Simulation summary

Task: estimate the DFT (PBEsol) result for CrNi6Al (P4/mmm).
Answer: density of states within about 0.2 eV of the Fermi level 0.877 states/eV per atom, spin polarisation near the Fermi level 57.08 % and largest spin moment on one atom 1.310 μB

Q: What does DFT (PBEsol) give for CaPtPdGe2 (I-4m2) (on the lattice of CaCoPdGe2)?
A: The density of states within about 0.2 eV of the Fermi level is 0.557 states/eV per atom.

Task: estimate the DFT (PBEsol) result for VIr4Ni3 (I4/mmm).
Answer: density of states within about 0.2 eV of the Fermi level 1.146 states/eV per atom, shear modulus (Hill average) 149.4 GPa, Young's modulus (Hill average) 385.5 GPa, elastic constant C11 480.0 GPa, elastic constant C12 227.7 GPa and elastic constant C13 238.5 GPa

Task: estimate the mBEEF result for Mg3Y3AgCuZn (P-6).
Answer: density of states within about 0.2 eV of the Fermi level 0.821 states/eV per atom

Task: estimate the PBEsol+SOC result for EuAu (Cmcm) (remark: doubtful: the average over energy may be far from the value at the Fermi level itself, and can even change the other way).
Answer: density of states within about 0.2 eV of the Fermi level 2.312 states/eV per atom

Task: estimate the DFT (PBEsol) result for TaNi2P2 (P-3m1).
Answer: density of states within about 0.2 eV of the Fermi level 0.543 states/eV per atom

Q: What does r2SCAN meta-GGA give for ZrPd2Sb (P6_3/mmc) (at the lattice parameters of ZrNi2Sb)?
A: The density of states within about 0.2 eV of the Fermi level is 0.493 states/eV per atom, the shear modulus (Hill average) is 77.94 GPa, the Young's modulus (Hill average) is 215.9 GPa, the elastic constant C11 is 452.9 GPa, the elastic constant C12 is 329.7 GPa and the elastic constant C13 is 230.6 GPa.

Task: estimate the r2SCAN+rVV10 result for V3Pt5 (P4/mmm).
Answer: density of states within about 0.2 eV of the Fermi level 0.720 states/eV per atom

Task: estimate the DFT (PBEsol) result for Ta5Cr4 (I4/mmm) (-3% biaxial strain in the (110) plane, other dimensions held).
Answer: density of states within about 0.2 eV of the Fermi level 0.776 states/eV per atom, energy relative to the unstrained cell 47.04 meV/atom and mean in-plane stress, positive in tension -17.75 GPa

Q: What does HSE06 hybrid DFT give for CaIrGaSn (Cmc2_1) (2 GPa)?
A: The density of states within about 0.2 eV of the Fermi level is 0.366 states/eV per atom.

Task: estimate the PBEsol+SOC result for MnRh2Si (Fm-3m).
Answer: density of states within about 0.2 eV of the Fermi level 0.527 states/eV per atom, largest spin moment on one atom 3.617 μB and largest orbital moment on one atom, in size 0.021 μB

Task: estimate the AM05 result for Ti5Si (P-62m) (5 GPa).
Answer: density of states within about 0.2 eV of the Fermi level 1.072 states/eV per atom

Task: estimate the r2SCAN meta-GGA result for NiCu5 (Cmmm).
Answer: density of states within about 0.2 eV of the Fermi level 0.362 states/eV per atom

Task: estimate the r2SCAN+rVV10 result for Hf6NiPt (Pm-3) (at the lattice parameters of Nb6NiPt).
Answer: density of states within about 0.2 eV of the Fermi level 0.901 states/eV per atom

Task: estimate the mBEEF result for Sc3C (R-3c) (remark: doubtful: the average over energy may be far from the value at the Fermi level itself, and can even change the other way).
Answer: density of states within about 0.2 eV of the Fermi level 1.286 states/eV per atom

Q: What does r2SCAN meta-GGA give for ZrCoSn (P-62m) (remark: doubtful: the average over energy may be far from the value at the Fermi level itself, and can even change the other way)?
A: The density of states within about 0.2 eV of the Fermi level is 0.303 states/eV per atom.

Task: estimate the DFT (PBEsol) result for CeNi (Cmcm) (+1% uniaxial strain along [010], other dimensions held).
Answer: density of states within about 0.2 eV of the Fermi level 2.231 states/eV per atom, mean Fermi velocity 1.596 10⁵ m/s, energy relative to the unstrained cell 0.358 meV/atom and uniaxial stress, positive in tension 0.867 GPa

Q: What does DFT-LDA give for TiMo7 (P4/mmm)?
A: The density of states within about 0.2 eV of the Fermi level is 0.527 states/eV per atom.

Q: What does DFT-LDA give for Ba2Ni2Pd2Sb3 (I-4m2) (at the lattice parameters of Ba2Pt2Pd2Sb3)?
A: The density of states within about 0.2 eV of the Fermi level is 0.652 states/eV per atom.

Task: estimate the rVV10 result for VMnCo6 (P-6m2).
Answer: density of states within about 0.2 eV of the Fermi level 1.382 states/eV per atom

Q: What does DFT (PBEsol) give for In4SeS (Amm2)?
A: The density of states within about 0.2 eV of the Fermi level is 0.267 states/eV per atom.

Task: estimate the DFT (PBEsol) result for Nb2V3Fe (R-3m).
Answer: density of states within about 0.2 eV of the Fermi level 0.943 states/eV per atom

Task: estimate the LDA (VWN) result for AlW7 (P4/mmm).
Answer: density of states within about 0.2 eV of the Fermi level 0.597 states/eV per atom

Task: estimate the DFT (PBEsol) result for La2Fe2CoPtB4 (C222) (under uniaxial strain of +1.5% in the [001] direction, other dimensions fixed).
Answer: density of states within about 0.2 eV of the Fermi level 0.493 states/eV per atom, energy relative to the unstrained cell 3.103 meV/atom and uniaxial stress, positive in tension 4.816 GPa